First-principles data

Calculations on Cd2Zn2S3Te (space group R3m) with SevenNet-l3i5 (machine-learned potential) yield a G_H of 14.91 GPa, a VRH-averaged elastic modulus E of 40.82 GPa, an elastic tensor component C11 of 68.99 GPa, an elastic tensor component C12 of 38.43 GPa, an elastic tensor component C13 of 39.65 GPa and an elastic tensor component C33 of 102.0 GPa.
With LDA, we obtain for SiSn (space group P3m1) a G_H of 43.06 GPa, a VRH-averaged elastic modulus E of 106.2 GPa, an elastic tensor component C11 of 129.8 GPa, an elastic tensor component C12 of 40.47 GPa and an elastic tensor component C13 of 28.22 GPa.
Calculations on LiNbFeSn (space group F-43m) with PET-OMat-S (machine-learned potential) yield a G_H of 71.01 GPa, a VRH-averaged elastic modulus E of 181.9 GPa, an elastic tensor component C11 of 234.0 GPa, an elastic tensor component C12 of 90.89 GPa, an elastic tensor component C44 of 70.64 GPa and a Poisson's ratio ν_H in the Hill approximation of 0.281.
With PET-MAD-S 1.6 (machine-learned potential), we obtain for SrYF5 (space group C2/c) a G_H of 31.19 GPa, a VRH-averaged elastic modulus E of 83.06 GPa, a Poisson's ratio ν_H in the Hill approximation of 0.332, a longitudinal acoustic velocity (polycrystalline average) of 5.116 km s⁻¹, a transverse acoustic velocity v_T in polycrystalline form of 2.567 km s⁻¹ and a Θ_D (elastic) of 359.0 K.
Calculations on Ta2Mo5Co (space group Pmmm) with PET-OMat-S (machine-learned potential) yield a G_H of 87.85 GPa, a VRH-averaged elastic modulus E of 233.4 GPa, a Poisson's ratio ν_H in the Hill approximation of 0.328, a longitudinal acoustic velocity (polycrystalline average) of 5.383 km s⁻¹, a transverse acoustic velocity v_T in polycrystalline form of 2.721 km s⁻¹ and a Θ_D (elastic) of 362.3 K.
Calculations on PtPd2Al (space group Fmmm) with MACE-MPA-0 (machine-learned potential) yield a G_H of 51.89 GPa, a VRH-averaged elastic modulus E of 140.9 GPa, a Poisson's ratio ν_H in the Hill approximation of 0.358, a longitudinal acoustic velocity (polycrystalline average) of 4.431 km s⁻¹, a transverse acoustic velocity v_T in polycrystalline form of 2.085 km s⁻¹ and a Θ_D (elastic) of 282.5 K.
With MACE-MPA-0 (machine-learned potential), we obtain for CrNi2Te4 (space group C2/m) a G_H of 31.81 GPa, a VRH-averaged elastic modulus E of 80.56 GPa, a Poisson's ratio ν_H in the Hill approximation of 0.266, a longitudinal acoustic velocity (polycrystalline average) of 3.662 km s⁻¹, a transverse acoustic velocity v_T in polycrystalline form of 2.067 km s⁻¹ and a Θ_D (elastic) of 245.6 K.
Calculations on Y3GaSe2 (space group C2/m) with PET-OMat-S (machine-learned potential) yield a G_H of 31.23 GPa, a VRH-averaged elastic modulus E of 80.08 GPa, a highest zone-center phonon frequency of the computed cell of 191.7 1/cm, a configurational energy (Immm ordering taken as zero) of 20.66 meV/atom, a Poisson's ratio ν_H in the Hill approximation of 0.282 and a longitudinal acoustic velocity (polycrystalline average) of 4.317 km s⁻¹.
Calculations on Ta5Cu3 (space group P4/mmm) with PET-OMAD-S (machine-learned potential) yield a G_H of 52.94 GPa, a VRH-averaged elastic modulus E of 144.8 GPa, an elastic tensor component C11 of 287.6 GPa, an elastic tensor component C12 of 134.1 GPa, an elastic tensor component C13 of 129.4 GPa and an elastic tensor component C33 of 275.1 GPa.
Calculations on Na2LaYS4 (space group I-4m2) with PET-MAD-S 1.6 (machine-learned potential) yield a G_H of 32.78 GPa, a VRH-averaged elastic modulus E of 80.91 GPa, an elastic tensor component C11 of 131.6 GPa, an elastic tensor component C12 of 28.54 GPa, an elastic tensor component C13 of 23.73 GPa and an elastic tensor component C33 of 66.00 GPa.
With MACE-MPA-0 (machine-learned potential), we obtain for Hg2Mn6S7Se (space group P3m1) (remark: not the ground state) a G_H of 12.03 GPa, a VRH-averaged elastic modulus E of 32.89 GPa, an elastic tensor component C11 of 56.94 GPa, an elastic tensor component C12 of 34.91 GPa, an elastic tensor component C13 of 30.58 GPa and an elastic tensor component C33 of 65.00 GPa.
With PET-OMat-S (machine-learned potential), we obtain for TiV2CrN4 (space group Cmmm) a G_H of 123.7 GPa, a VRH-averaged elastic modulus E of 320.9 GPa, a Poisson's ratio ν_H in the Hill approximation of 0.297, a longitudinal acoustic velocity (polycrystalline average) of 8.456 km s⁻¹, a transverse acoustic velocity v_T in polycrystalline form of 4.545 km s⁻¹ and a Θ_D (elastic) of 728.1 K.
Calculations on RbTlSc2S4 (space group P-6m2) with PET-MAD-S 1.6+D3(BJ) (machine-learned potential) yield a G_H of 31.83 GPa, a VRH-averaged elastic modulus E of 79.35 GPa, an elastic tensor component C11 of 97.03 GPa, an elastic tensor component C12 of 31.02 GPa, an elastic tensor component C13 of 27.97 GPa and an elastic tensor component C33 of 101.8 GPa.
With PET-OMAD-S (machine-learned potential), we obtain for Cs2K2Mg4Sb3As (space group I4mm) a G_H of 12.53 GPa, a VRH-averaged elastic modulus E of 31.17 GPa, an elastic tensor component C11 of 48.89 GPa, an elastic tensor component C12 of 7.36 GPa, an elastic tensor component C13 of 12.64 GPa and an elastic tensor component C33 of 25.28 GPa.
With SevenNet-0 (machine-learned potential), we obtain for Eu3ScPt4 (space group P4/mmm) a G_H of 16.10 GPa, a VRH-averaged elastic modulus E of 45.29 GPa, an elastic tensor component C11 of 89.76 GPa, an elastic tensor component C12 of 74.63 GPa, an elastic tensor component C13 of 72.19 GPa and an elastic tensor component C33 of 110.2 GPa.
Calculations on YV2O6 (space group C2/m) with SevenNet-0 (machine-learned potential) (remark: doubtful: it relaxed to a cell whose proportions differ from the given one's by over 8%) yield a G_H of 28.84 GPa, a VRH-averaged elastic modulus E of 79.16 GPa, a Poisson's ratio ν_H in the Hill approximation of 0.372, a longitudinal acoustic velocity (polycrystalline average) of 6.469 km s⁻¹, a transverse acoustic velocity v_T in polycrystalline form of 2.917 km s⁻¹ and a Θ_D (elastic) of 391.9 K.
With PET-OMat-S (machine-learned potential), we obtain for Sc2Co3Si (space group P63/mmc) a G_H of 66.69 GPa, a VRH-averaged elastic modulus E of 173.9 GPa, an elastic tensor component C11 of 253.9 GPa, an elastic tensor component C12 of 86.50 GPa, an elastic tensor component C13 of 96.96 GPa and an elastic tensor component C33 of 263.2 GPa.
Calculations on Ti6Ga2O (space group Fm-3m) with MACE-MPA-0 (machine-learned potential) yield a G_H of 46.28 GPa, a VRH-averaged elastic modulus E of 126.1 GPa, an elastic tensor component C11 of 170.2 GPa, an elastic tensor component C12 of 143.7 GPa, an elastic tensor component C44 of 99.42 GPa and a Poisson's ratio ν_H in the Hill approximation of 0.362.
Calculations on CuCd2ScTe4 (space group I-42m) with PET-MAD-S 1.6 (machine-learned potential) yield a G_H of 10.56 GPa, a VRH-averaged elastic modulus E of 29.35 GPa, an elastic tensor component C11 of 54.15 GPa, an elastic tensor component C12 of 41.24 GPa, an elastic tensor component C13 of 40.07 GPa and an elastic tensor component C33 of 48.82 GPa.
With PET-OMat-S (machine-learned potential), we obtain for Ni3Bi (space group I4/mmm) a G_H of 35.13 GPa, a VRH-averaged elastic modulus E of 97.46 GPa, an elastic tensor component C11 of 181.9 GPa, an elastic tensor component C12 of 127.9 GPa, an elastic tensor component C13 of 127.4 GPa and an elastic tensor component C33 of 168.1 GPa.
With MACE-MPA-0 (machine-learned potential), we obtain for GdRhGa (space group P-62m) a G_H of 32.13 GPa, a VRH-averaged elastic modulus E of 86.26 GPa, an elastic tensor component C11 of 122.6 GPa, an elastic tensor component C12 of 61.82 GPa, an elastic tensor component C13 of 83.13 GPa and an elastic tensor component C33 of 123.7 GPa.
Calculations on Ta3Pd (space group Cmmm) with EAM (force field) (remark: doubtful: it relaxed to a cell whose proportions differ from the given one's by over 8%) yield a G_H of 53.15 GPa, a VRH-averaged elastic modulus E of 144.9 GPa, a Poisson's ratio ν_H in the Hill approximation of 0.363, a longitudinal acoustic velocity (polycrystalline average) of 4.018 km s⁻¹, a transverse acoustic velocity v_T in polycrystalline form of 1.865 km s⁻¹ and a Θ_D (elastic) of 240.2 K.
Calculations on Hf2S2SeTe (space group Cm) (Cm-ordered, unlike-pair fraction 50%) with rVV10 yield a G_H of 16.70 GPa, a VRH-averaged elastic modulus E of 43.18 GPa, a highest zone-center phonon frequency of the computed cell of 317.8 1/cm and a Poisson's ratio ν_H in the Hill approximation of 0.293.
Calculations on LaSrO2Br (space group I4mm) with SevenNet-l3i5+D3(BJ) (machine-learned potential) yield a G_H of 11.86 GPa, a VRH-averaged elastic modulus E of 32.40 GPa, an elastic tensor component C11 of 99.29 GPa, an elastic tensor component C12 of 31.74 GPa, an elastic tensor component C13 of 16.99 GPa and an elastic tensor component C33 of 53.81 GPa.
Calculations on La4Al2O (space group I4/mmm) (at the lattice parameters of La4In2O) with MACE-MPA-0 (machine-learned potential) yield a G_H of 22.43 GPa, a VRH-averaged elastic modulus E of 57.22 GPa, an elastic tensor component C11 of 86.51 GPa, an elastic tensor component C12 of 31.38 GPa, an elastic tensor component C13 of 24.08 GPa and an elastic tensor component C33 of 59.17 GPa.
With PBEsol, we obtain for NbLi7 (space group Fm-3m) (remark: doubtful: the cell is unstable against strain in DFT) a G_H of 9.77 GPa, a VRH-averaged elastic modulus E of 25.65 GPa, an elastic tensor component C11 of 26.30 GPa, an elastic tensor component C12 of 21.04 GPa, an elastic tensor component C44 of 21.56 GPa and a Poisson's ratio ν_H in the Hill approximation of 0.312.
Calculations on MnCo4Al2Cd (space group Pmmm) with PET-OMat-S (machine-learned potential) yield a G_H of 76.93 GPa, a VRH-averaged elastic modulus E of 198.4 GPa, a Poisson's ratio ν_H in the Hill approximation of 0.289, a longitudinal acoustic velocity (polycrystalline average) of 5.844 km s⁻¹, a transverse acoustic velocity v_T in polycrystalline form of 3.182 km s⁻¹ and a Θ_D (elastic) of 455.5 K.
With PET-OMAD-S (machine-learned potential), we obtain for CdMg5S5Se (space group P3m1) a G_H of 15.07 GPa, a VRH-averaged elastic modulus E of 41.38 GPa, an elastic tensor component C11 of 76.24 GPa, an elastic tensor component C12 of 47.65 GPa, an elastic tensor component C13 of 40.27 GPa and an elastic tensor component C33 of 77.77 GPa.
With PBEsol, we obtain for Li4MnVAs3O12 (space group P1) a G_H of 32.76 GPa, a VRH-averaged elastic modulus E of 85.79 GPa, a highest spin moment of any atom of 4.154 Bohr magnetons, a Poisson's ratio ν_H in the Hill approximation of 0.309, a longitudinal acoustic velocity (polycrystalline average) of 5.738 km s⁻¹ and a transverse acoustic velocity v_T in polycrystalline form of 3.014 km s⁻¹.
Calculations on Li2BaGeS3Se (space group Cm) with PET-OMat-S (machine-learned potential) yield a G_H of 20.29 GPa, a VRH-averaged elastic modulus E of 51.46 GPa, a Poisson's ratio ν_H in the Hill approximation of 0.268, a longitudinal acoustic velocity (polycrystalline average) of 4.299 km s⁻¹, a transverse acoustic velocity v_T in polycrystalline form of 2.420 km s⁻¹ and a Θ_D (elastic) of 278.2 K.
Calculations on In5P3Sb2 (space group Imm2) with PET-MAD-S 1.6 (machine-learned potential) yield a G_H of 26.02 GPa, a VRH-averaged elastic modulus E of 67.31 GPa, a Poisson's ratio ν_H in the Hill approximation of 0.293, an empirical Vickers hardness estimate of 3.930 GPa, a longitudinal acoustic velocity (polycrystalline average) of 4.134 km s⁻¹ and a transverse acoustic velocity v_T in polycrystalline form of 2.236 km s⁻¹.
Calculations on Fe2Co5Ni (space group I4/mmm) with EAM (force field) yield a G_H of 53.71 GPa, a VRH-averaged elastic modulus E of 145.0 GPa, an elastic tensor component C11 of 269.4 GPa, an elastic tensor component C12 of 66.54 GPa, an elastic tensor component C13 of 147.5 GPa and an elastic tensor component C33 of 186.5 GPa.